First-principles data

## Cr2SSe (space group P3m1), on the lattice of Mn2SSe
PW91 results
magnetic moment: 2.00 μB per atom

## monoclinic MnSb2S4, -0.75% biaxial strain in the (001) plane
r2SCAN+rVV10 results
magnetic moment: 0.71 μB per atom

## La2FeAlO6 (space group P4/mmm), at 10 GPa
vdW-DF-cx results
magnetic moment: 0.24 μB per atom

## BaY2Mn2O7 (space group I4/mmm)
r2SCAN results
magnetic moment: 0.67 μB per atom

## BaCuFeAs2 (space group F222), on the lattice of BaAgFeAs2
RPBE results
magnetic moment: 0.00 μB per atom

## PdNi (space group R-3m), -1.5% uniaxial strain along [11-20]
PBE results
magnetic moment: 0.50 μB per atom

## yttrium chromite (YCrO3) (space group Pnma), -1% biaxial strain in the (100) plane
PBE results
remark: not the ground state
magnetic moment: 0.60 μB per atom

## EuSc2Se4 (space group Pnma)
PBE+U results
magnetic moment: 1.00 μB per atom

## Ba2RuTaO6 (space group Fm-3m), +3% uniaxial strain along [001], other dimensions held
PBEsol results
magnetic moment: 0.10 μB per atom

## MgCuZnO3 (space group P3m1)
PBEsol results
magnetic moment: 0.07 μB per atom

## Fe2CoPd5 (space group P4/mmm), +1.5% biaxial strain in the (100) plane
PBE results
magnetic moment: 1.23 μB per atom

## Fe3PtNi (space group P4mm)
r2SCAN results
magnetic moment: 2.02 μB per atom

## copper gallium oxide (CuGaO2) (space group P3m1)
PBE results
magnetic moment: 0.05 μB per atom

## TaWCo6 (space group P4/mmm)
PBEsol results
remark: doubtful
magnetic moment: 0.00 μB per atom

## MnAu2 (space group I4/mmm)
LDA results
magnetic moment: 1.31 μB per atom
measured: saturation moment per atom = 1.16 μB (in a saturating field, field-induced ferromagnetic state, above 20 kOe)

## CoRu3Si4 (space group Pm), -0.75% uniaxial strain along [100]
PBE results
magnetic moment: 0.07 μB per atom

## CoPtFe (space group P3m1)
PBEsol results
magnetic moment: 1.54 μB per atom

## VNb2TaO8 (space group Cmm2), -1.5% biaxial strain in the (001) plane, other dimensions held
r2SCAN results
magnetic moment: 0.33 μB per atom

## nickel (Ni) (space group Fm-3m)
LDA results
magnetic moment: 0.54 μB per atom
measured: saturation moment per atom = 0.606 μB (at absolute zero)

## TaReSe3Te (space group P3m1), at 3 GPa
SCAN results
magnetic moment: 0.01 μB per atom

## Sr4MoFe3O12 (space group P4/mmm), +1.5% uniaxial strain along [100]
PBEsol results
magnetic moment: 0.51 μB per atom

## RuMnS4 (space group Cmmm)
LDA results
remark: not the ground state
magnetic moment: 0.20 μB per atom

## MnCuP (space group Pnma)
optB86b-vdW results
magnetic moment: 0.38 μB per atom

## Ca2FeIn2O6 (space group C2/m)
r2SCAN results
magnetic moment: 0.00 μB per atom

## Mn3CuZn4 (space group Im-3m), -3% biaxial strain in the (111) plane
PBEsol results
magnetic moment: 0.00 μB per atom

## Eu4MgSi2N6 (space group Fddd)
PBE+U results
magnetic moment: 2.15 μB per atom

## Ba2FeNiO6 (space group P4/mmm)
PBEsol results
magnetic moment: 0.53 μB per atom

## Mn2CuAl (space group Pmmm), +1.5% shear strain between [010] and [100]
LDA results
magnetic moment: 1.10 μB per atom

## In2Os2O7 (space group Fd-3m), on the lattice of Bi2Os2O7
HSE06 results
magnetic moment: 0.36 μB per atom

## CoPtPdZn (space group Pmm2), -2% biaxial strain in the (100) plane
PBEsol results
magnetic moment: 0.57 μB per atom

## La2Co2AlAs (space group P4mm), +1.5% biaxial strain in the (001) plane
PBE results
magnetic moment: 0.18 μB per atom

## CrAsS4, sheet
r2SCAN results
remark: not the ground state
magnetic moment: 0.50 μB per atom